r²SCAN+rVV10 run on tetragonal ordered Ga₀.₅Al₀.₅Sb (P4̄m2), tin incorporated on the antimony sublattice (SnSb), an ordered alloy finished: number of unpaired electrons per defect of charge 0 = 1, number of unpaired electrons per defect of charge -1 = 0.0, on-site magnetic moment of Sn in the 0 charge state, integrated over the PAW sphere = 0.06 μ_B
r²SCAN+rVV10 run on tetragonal ordered AlSb₀.₅As₀.₅ (P4̄m2), copper incorporated on the aluminum sublattice (CuAl), an ordered alloy (remark: the spin is unsure) finished: number of unpaired electrons per defect of charge 0 = 0.0, number of unpaired electrons per defect of charge -1 = 1, number of unpaired electrons per defect of charge -2 = 0.0